First-principles data

Calculations on a parallel bilayer of MoS2 in AbA BcB stacking (at -2% biaxial strain, sites lettered from the bottom, anions in capitals) with optB86b-vdW (remark: not checked against measurements) yield a valence-band maximum (VBM) vs. vacuum above the slab of -5.869 eV and a CB edge position vs. top vacuum level of -4.442 eV.
Calculations on Be-doped, O-deficient tetragonal Hf0.5Zr0.5O2 (P42/nmc) with Be on 3.12% of cation sites and compensating vacancies on 1.56% of O sites (clamped to the polar phase's (111) plane at +2% biaxial strain, in its own lowest orientation, one quasi-random Zr16Hf15BeO63 cell) with r2SCAN+rVV10 (remark: this method missed its lab check; the tetragonal cell is distorted, and is tetragonal only on average) yield a direction-averaged clamped-strain static permittivity of 28.0, a static relative permittivity perpendicular to the film plane, strain held fixed, 4-fold axis inclined about 55° to the normal of 24.9, a lowest principal static dielectric constant at constant strain of 21.2, an intermediate principal static dielectric constant (strain-clamped) of 28.3 and a highest principal static relative permittivity at constant strain of 34.6.
With r2SCAN+rVV10, we obtain for the etch step (*Ge)2(*SiH)SiH + HCl(g) → (*Ge)(*SiH)SiHCl + *GeH (HCl breaking the Si-Ge back bond; Ge in place of two of the site's Si neighbours) on silicon (100)-(2×1) with a single hydrogen on each dimer atom (1.18 nm² cell) (remark: not checked against measurements) a pre-reaction adsorption energy, negative for a bound state of -0.17 eV and a ΔE_rxn (separated reactants → product) of -0.12 eV.
With r2SCAN+rVV10, we obtain for a free-standing fluorite (Fm-3m) CeO2(110) slab with 8 cation layers (at -2% biaxial strain, bare) (remark: not checked against measurements) an effective co-ordination number of cation layer 1, counting inwards from each face and averaging the two of 6.0, an effective co-ordination number of cation layer 2, counting inwards from each face and averaging the two of 7.9, an effective co-ordination number of cation layer 3, counting inwards from each face and averaging the two of 8.0 and an effective co-ordination number of cation layer 4, counting inwards from each face and averaging the two of 8.0.